Computed values

Within WC, SnF2 [P41212] (-0.8% uniaxial strain along [100]) (remark: doubtful: it includes the strain energy of another functional's geometry) is found to have a ΔE vs. the undeformed cell of -0.411 meV/atom.

Within PBEsol, BaMgTe4 [P21/c] is found to have a V/N of 36 Å3/atom.

rhombohedral ordered Si1.5Ge1.5N4 [No. 146] was studied in PET-OMat-S+D3(BJ) (machine-learned potential), where its enthalpy of formation equals -0.7 eV per atom.

Within PBE, monoclinic indium aluminum oxide (InAlO3) [No. 9] ([010] axis strained uniaxially by +3%) is found to have a d_max from In to its first coordination shell of 2.185 Å and a ⟨ε⊥⟩ of -1.025 %.

Within PBE, a nanosheet of tungsten(IV) telluride (WTe2) is found to have a computed energy band gap of 1.0 eV.

Within PBE+U, rhombohedral Cr3PO7 [No. 160] is found to have a V/N of 12 Å3/atom.

Within CHGNet 0.3.0 (machine-learned potential), tetragonal ordered Ba0.5Sr0.5ZrO3 [No. 123] is found to have a V/N of 15 Å3/atom.

Within PET-OMAD-S (machine-learned potential), wurtzite SiGe [P63mc] is found to have a polycrystalline shear modulus in the Voigt-Reuss-Hill approximation of 47.13 GPa, a Hill Young's modulus EH of 117.3 GPa and an E − E(R-3m) of 1.32 meV/atom.

MgCdZnO3 [P3m1] (+4.5% uniaxial strain along [0001]) was studied in PBE+D3, where its V/N equals 14 Å3/atom.

rhombohedral ordered In0.5GaAl0.5O3 [No. 146] ([0001] axis strained uniaxially by +1%) was studied in PBEsol, where its computed direct band gap equals 2.712 eV.

tetragonal barium lead titanium oxide (Ba4PbTi5O15) [No. 123] (uniaxial strain ∥ [110]: -1.5%, transverse dimensions constant) was studied in MACE-MPA-0 (machine-learned potential), where its ΔE vs. the undeformed cell equals 2.972 meV/atom and its uniaxial normal stress (compression negative) equals -4.972 GPa.

Within CHGNet 0.3.0 (machine-learned potential), tetragonal titanium tantalum oxide (TiTaO4) [No. 115] is found to have a V/N of 11 Å3/atom.